Computed values

formula  symmetry  system  method  remark  result  expt.
magnesium gallium selenide  P4̄2m  -  r2SCAN  -  me* 0.18 m_0  -
ordered MgSiP₀.₅Sb₀.₅As  C2  +1.5% (001) biaxial strain  r2SCAN  -  cell parameter a 12.38 Å; b-axis lattice constant 6.065 Å; length of lattice vector c 5.950 Å; mass density 3.426 g/cm³; mean nearest-neighbour distance 2.409 Å; smallest first-neighbour distance of phosphorus 2.280 Å  -
scandium sesquioxide  C2/m  -  r2SCAN  -  mass density 3.809 g/cm³; mean nearest-neighbour distance 2.032 Å; b-axis lattice constant 3.152 Å; length of lattice vector c 6.754 Å; conventional unit cell angle β 107.2 deg; d_avg (Sc site to first-shell neighbours) 2.103 Å  Sc2O3 (Ia-3): density = 3.86 g/cm³ (calculated theoretical (pore-free) density)
Mg₂SnTe₅Zn₂  Imm2  -  MACE-MPA-0 (machine-learned potential)  -  heat of formation -0.53 eV atom⁻¹  -
CN₄Sn₂  Aea2  uniaxial strain ε = +2.4% along [001]  r2SCAN  -  cell parameter a 6.237 Å; b-axis lattice constant 15.09 Å; length of lattice vector c 5.775 Å; mass density 3.733 g/cm³; mean nearest-neighbour distance 1.676 Å; smallest first-neighbour distance of nitrogen 1.214 Å  -
AgCd₂Fe  P4/mmm  +1% (001) biaxial strain  HSE06  -  magnetic moment per atom 0.78 μB per atom  -
RuW  Cmmm  same cell size and shape as TaRu  r2SCAN+SOC  -  calculated band gap 0.00 eV  unstrained RuW (phase not stated): band gap = 0 eV (a metal, no gap)
ordered MoSi₀.₅Ge₁.₅  Amm2  -  r2SCAN  -  electronic DOS in a window of about ±0.2 eV centered on the Fermi energy 0.113 states/eV per atom; direction-averaged Drude plasma frequency 2.083 eV; direction-averaged resistivity scaling figure of merit (ρ0λ) 64.54 10⁻¹⁶ Ω m²  -
Ag₂Mg₂P₄Sr₃  P3̄m1  -  r2SCAN  -  average volume per atom 23.4 Å^3/atom  -
titanium diantimonide  P4/nmm  -  r2SCAN  -  mass density 7.156 g/cm³; mean nearest-neighbour distance 2.873 Å; cell parameter a 4.058 Å; length of lattice vector c 8.213 Å; average distance from the Ti site to its 9 nearest neighbors 2.989 Å  -
ordered RhAsSe₀.₂₅S₀.₇₅  R3  -  r2SCAN  -  me* 0.52 m_0  -
AgCaMgY  F4̄3m  -  HSE06  without LO-TO splitting  highest phonon wavenumber at q = 0 (without LO–TO splitting) 220 cm-1  -
IrMgSb  F4̄3m  -  HISS  -  calculated band gap 0.00 eV  -
CoNbSi  P6̄2m  -  PBEsol  doubtful  ρph(300 K) in the ab plane 217.6 μΩ cm; phonon resistivity ρph parallel to c at T = 300 K 87.30 μΩ cm; electron-phonon coupling strength λ 0.380; electronic mean free path ℓ at 300 K 1.939 nm  -
FH₂K₂Na  Cm  +2.4% (001) biaxial strain, out-of-plane dimension fixed  r2SCAN  -  lowest q = 0 optical phonon frequency ν_opt (minus sign if imaginary) -131.3 cm-1; orientationally averaged electronic relative permittivity εr,∞ 2.402; static refractive index n(0) averaged over directions 1.550  -
YCu4Ga2  I4/mmm  on the lattice of YCu4Al2  r2SCAN  -  electron-phonon resistivity at 300 K 18.7 μΩ cm  -
AlCu₂Hf  Fm3̄m  same cell size and shape as TiCu₂Al  HSE06  -  calculated band gap 0.00 eV  -
Bi2S2Se  Pnnm  -  PBEsol  doubtful  me* 0.16 m_0  -
FeMgPt₂  P4/mmm  -  r2SCAN  without LO-TO splitting  highest phonon wavenumber at q = 0 (without LO–TO splitting) 306 cm-1  -
ecandrewsite (zinc metatitanate)  -  +2.4% (0001) biaxial strain  r2SCAN  -  static k value 29.3  unstrained ZnTiO3 (R-3): static permittivity = 21 (ceramic, microwave frequency)
CaO₃Sr₂  P3̄m1  +0.5% (0001) biaxial strain  r2SCAN  -  cell parameter a 3.587 Å; length of lattice vector c 8.735 Å; mass density 4.492 g/cm³; mean nearest-neighbour distance 2.517 Å; smallest first-neighbour distance of calcium 2.471 Å; first-shell Ca bond distance (max.) 2.471 Å  -
Nb₈Ni₃Ru  C2/m  -  N12  -  electronic DOS in a window of about ±0.4 eV centered on the Fermi energy 0.999 states/eV per atom  -
Cl₄CuGa  I4̄  +2% (001) biaxial strain  r2SCAN  -  out-of-plane strain normal to (001) -1.718 %  -
AuIn₂Sc₃  P4/mmm  -  PET-OMat-S (machine-learned potential)  without LO-TO splitting  highest phonon wavenumber at q = 0 (without LO–TO splitting) 212 cm-1  -